DFT results

We ran r²SCAN molecular dynamics on one impact of a neutral 25 eV Xe atom on bare (100) face of Si with tilted dimers in p(2×2) periodicity (normal impact, in-plane distance from the aim point 1.79 Å for outermost-layer Si and 0.84 Å for Si at depth 1.4 Å, sample at 0 K, depths referenced to the topmost host atom, negative outward) (remark: one trajectory, not a mean) and found that its kinetic energy of the projectile at t = 1.3 fs is 25.01 eV, its kinetic energy of the projectile at t = 11.6 fs is 24.94 eV, its kinetic energy of the projectile at t = 22.3 fs is 24.60 eV, its kinetic energy of the projectile at t = 33.2 fs is 23.55 eV, its kinetic energy of the projectile at t = 44.5 fs is 21.21 eV and its kinetic energy of the projectile at t = 56.5 fs is 17.21 eV.
We ran hybrid DFT (HSE06) on Ag on Ti's site in rutile TiO2 (P42/mnm) (charge -2, spin 1/2, about C2h symmetry, nucleus: Ti with 6 O at 1.85 to 2.00 Å, 3.58 Å from the atom with the most spin, mean of 4 alike) (remark: hardly checked against measurements for such a metal) and found that its smallest-magnitude principal value of the ⁴⁷Ti hyperfine tensor is -0.18 MHz, its principal titanium-47 hyperfine parameter of intermediate magnitude is 0.27 MHz, its principal value of A(⁴⁷Ti) with the largest magnitude is 0.71 MHz and its core contribution to A_iso(⁴⁷Ti) is 0.39 MHz.